| crystal | case | functional | remark | result |
|---|---|---|---|---|
| gaseous Ge(NMe2) | name: (dimethylamido)germanium | G0W0@ωB97X-D3(BJ)//ωB97X-D3(BJ) | not checked against measurements | binding energy of occupied level 1 (counted from the highest, with levels of like energy grouped) 6.7 eV; binding energy of occupied level 2 (counted from the highest, with levels of like energy grouped) 9.1 eV; binding energy of occupied level 3 (counted from the highest, with levels of like energy grouped) 10.2 eV; binding energy of occupied level 4 (counted from the highest, with levels of like energy grouped) 10.8 eV; binding energy of occupied level 5 (counted from the highest, with levels of like energy grouped) 13.3 eV; binding energy of occupied level 6 (counted from the highest, with levels of like energy grouped) 14.0 eV |
| gaseous BCl2(NEtMe) | name: dichloro(ethylmethylamino)borane | G0W0@ωB97X-D3(BJ)//ωB97X-D3(BJ) | - | binding energy of occupied level 1 (counted from the highest, with levels of like energy grouped) 9.8 eV; binding energy of occupied level 2 (counted from the highest, with levels of like energy grouped) 11.2 eV; binding energy of occupied level 3 (counted from the highest, with levels of like energy grouped) 11.7 eV; binding energy of occupied level 4 (counted from the highest, with levels of like energy grouped) 12.1 eV; binding energy of occupied level 5 (counted from the highest, with levels of like energy grouped) 12.8 eV; binding energy of occupied level 6 (counted from the highest, with levels of like energy grouped) 13.1 eV |
| gaseous LaCl2I | name: dichloroiodolanthanum | G0W0@ωB97X-D3(BJ)//ωB97X-D3(BJ) | not checked against measurements | binding energy of occupied level 1 (counted from the highest, with levels of like energy grouped) 10.0 eV; binding energy of occupied level 2 (counted from the highest, with levels of like energy grouped) 10.4 eV; binding energy of occupied level 3 (counted from the highest, with levels of like energy grouped) 11.6 eV; binding energy of occupied level 4 (counted from the highest, with levels of like energy grouped) 11.8 eV; binding energy of occupied level 5 (counted from the highest, with levels of like energy grouped) 12.1 eV; binding energy of occupied level 6 (counted from the highest, with levels of like energy grouped) 12.4 eV |
| gaseous OsO4 | name: osmium tetroxide | G0W0@ωB97X-D3(BJ)//ωB97X-D3(BJ) | not checked against measurements | binding energy of occupied level 1 (counted from the highest, with levels of like energy grouped) 12.8 eV; binding energy of occupied level 2 (counted from the highest, with levels of like energy grouped) 13.6 eV; binding energy of occupied level 3 (counted from the highest, with levels of like energy grouped) 15.0 eV; binding energy of occupied level 4 (counted from the highest, with levels of like energy grouped) 17.4 eV; binding energy of occupied level 5 (counted from the highest, with levels of like energy grouped) 17.6 eV; binding energy of occupied level 6 (counted from the highest, with levels of like energy grouped) 30.8 eV |
| gaseous MoCl3(NH2) | name: amidotrichloromolybdenum | G0W0@ωB97X-D3(BJ)//ωB97X-D3(BJ) | not checked against measurements | binding energy of occupied level 1 (counted from the highest, with levels of like energy grouped) 8.5 eV; binding energy of occupied level 2 (counted from the highest, with levels of like energy grouped) 9.1 eV; binding energy of occupied level 3 (counted from the highest, with levels of like energy grouped) 11.1 eV; binding energy of occupied level 4 (counted from the highest, with levels of like energy grouped) 11.3 eV; binding energy of occupied level 5 (counted from the highest, with levels of like energy grouped) 11.6 eV; binding energy of occupied level 6 (counted from the highest, with levels of like energy grouped) 12.1 eV |
| gaseous BBr3(py) | name: tribromo(pyridine)boron | G0W0@ωB97X-D3(BJ)//ωB97X-D3(BJ) | - | binding energy of occupied level 1 (counted from the highest, with levels of like energy grouped) 9.3 eV; binding energy of occupied level 2 (counted from the highest, with levels of like energy grouped) 9.6 eV; binding energy of occupied level 3 (counted from the highest, with levels of like energy grouped) 10.2 eV; binding energy of occupied level 4 (counted from the highest, with levels of like energy grouped) 10.5 eV; binding energy of occupied level 5 (counted from the highest, with levels of like energy grouped) 11.1 eV; binding energy of occupied level 6 (counted from the highest, with levels of like energy grouped) 11.7 eV |
| gaseous CaI2 | name: calcium diiodide | G0W0@ωB97X-D3(BJ)//ωB97X-D3(BJ) | - | binding energy of occupied level 1 (counted from the highest, with levels of like energy grouped) 9.6 eV |
| gaseous MoCp2Me | name: bis(cyclopentadienyl)(methyl)molybdenum | G0W0@ωB97X-D3(BJ)//ωB97X-D3(BJ) | not checked against measurements | binding energy of occupied level 1 (counted from the highest, with levels of like energy grouped) 5.8 eV; binding energy of occupied level 2 (counted from the highest, with levels of like energy grouped) 6.1 eV; binding energy of occupied level 3 (counted from the highest, with levels of like energy grouped) 6.4 eV; binding energy of occupied level 4 (counted from the highest, with levels of like energy grouped) 8.8 eV; binding energy of occupied level 5 (counted from the highest, with levels of like energy grouped) 9.0 eV; binding energy of occupied level 6 (counted from the highest, with levels of like energy grouped) 9.3 eV |